Simulation summary

crystal	case	theory	remark	E$_{t}$ − E$_{v}$ (0/-2), a-In$_{2}$O$_{3}$ [eV]	CTL (0/-2) depth below the a-In$_{2}$O$_{3}$ CBM [eV]	E$_{t}$ − E$_{v}$ (0/-2), a-HfO$_{2}$ [eV]	CTL (0/-2) depth below the a-HfO$_{2}$ CBM [eV]
interstitial O near the interface of amorphous HfO2 on amorphous In2O3	1.7 Å into the amorphous HfO2 from interface 2, bonded to 2 In + 1 O at charge +2, bonded to 2 Hf + 1 In at charge -2	HSE06 hybrid DFT	one site in one model; includes a wider rearrangement of the stack; the defect moves or rebonds away from this site; not converged with the cell's size; this method missed its lab check	1.63	0.40	1.65	3.91